Computed values

Crystal & Symmetry & Method & Result \\
\hline
CaO$_{3}$Zr & R3c, #161 & DFT (r2SCAN) & hydrostatic piezoelectric charge coefficient 6.3 pC/N; lowest principal piezoelectric d coefficient (E ∥ polar axis) -2.8 pC/N; maximum shear-mode piezoelectric charge coefficient 16.7 pC/N; maximum thickness-shear mode (TSM) coupling k² 9.5 % \\
Ba$_{3}$O$_{4}$Zn & R3m, #160 & DFT (r2SCAN) & hydrostatic piezoelectric charge coefficient 1.9 pC/N; lowest principal piezoelectric d coefficient (E ∥ polar axis) -4.1 pC/N; maximum shear-mode piezoelectric charge coefficient 32.6 pC/N; maximum thickness-shear mode (TSM) coupling k² 13.3 % \\
CoH$_{6}$MgNa & F$\bar{4}$3m, #216 & DFT (r2SCAN) & hydrostatic piezoelectric charge coefficient 0.0 pC/N; maximum shear-mode piezoelectric charge coefficient 1.0 pC/N; maximum thickness-shear mode (TSM) coupling k² 0.0 % \\
MoO$_{3}$ & Cc, #9 & DFT (r2SCAN) & hydrostatic piezoelectric charge coefficient 18.0 pC/N; maximum shear-mode piezoelectric charge coefficient 351.9 pC/N; maximum thickness-shear mode (TSM) coupling k² 84.4 % \\
wurtzite ZnSe & P63mc & DFT (r2SCAN) & hydrostatic piezoelectric charge coefficient 0.6 pC/N; lowest principal piezoelectric d coefficient (E ∥ polar axis) -0.4 pC/N; maximum shear-mode piezoelectric charge coefficient 1.6 pC/N; maximum thickness-shear mode (TSM) coupling k² 0.1 % \\
Li2SrGeO4 & I-42m & DFT (r2SCAN) & hydrostatic piezoelectric charge coefficient 0.0 pC/N; maximum shear-mode piezoelectric charge coefficient 17.3 pC/N; maximum thickness-shear mode (TSM) coupling k² 10.9 % \\
BaO$_{6}$SrTi$_{2}$ & R3m, #160 & DFT (r2SCAN) & hydrostatic piezoelectric charge coefficient 29.3 pC/N; lowest principal piezoelectric d coefficient (E ∥ polar axis) 5.9 pC/N; maximum shear-mode piezoelectric charge coefficient 338.8 pC/N; maximum thickness-shear mode (TSM) coupling k² 74.0 % \\
O$_{5}$SZr & I$\bar{4}$m2, #119 & DFT (r2SCAN) & hydrostatic piezoelectric charge coefficient 0.0 pC/N; maximum shear-mode piezoelectric charge coefficient 18.8 pC/N; maximum thickness-shear mode (TSM) coupling k² 6.0 % \\